{"compound": "AuAgO₃", "space_group": "Cc, monoclinic", "method": "mTASK", "electron band mass [m0]": 1.31}
{"compound": "CaS₂C₂O₆F₆", "space_group": "R-3, rhombohedral", "system": "2D form, 2 monolayers", "method": "rVV10", "electron band mass [m0]": 0.68}